Task: estimate the DFT (r2SCAN) result for Sr2Ru3O10 [#2] (remark: has imaginary modes).
Answer: min. phonon freq. (imag. as negative) -169 cm⁻¹, highest lattice vibrational frequency 768 cm⁻¹ and highest long-wavelength LO phonon frequency ωLO 760 cm⁻¹

Task: estimate the DFT (r2SCAN) result for Ca4Al6CrO16 [I-4] (remark: has imaginary modes).
Answer: min. phonon freq. (imag. as negative) -39 cm⁻¹, highest lattice vibrational frequency 986 cm⁻¹ and highest long-wavelength LO phonon frequency ωLO 986 cm⁻¹

Task: estimate the DFT (r2SCAN) result for BaSr2RuO5 [Immm] (remark: has imaginary modes).
Answer: min. phonon freq. (imag. as negative) -55 cm⁻¹

Task: estimate the DFT (r2SCAN) result for ZnAlF5 [#15] (remark: has imaginary modes).
Answer: min. phonon freq. (imag. as negative) -33 cm⁻¹, highest lattice vibrational frequency 784 cm⁻¹ and highest long-wavelength LO phonon frequency ωLO 784 cm⁻¹